Calculated properties

crystal; space group; case; functional; averaged surface energy E_surf [J/m²]; directionally averaged mean tensile surface stress f [N/m]
tetragonal SrNiGe3 (101); I4mm; terminated by half a plane of Sr over Ge and Ni and, on the other side, terminated by half a plane of Sr over Ge and Ge; r2SCAN; 0.93; 1.7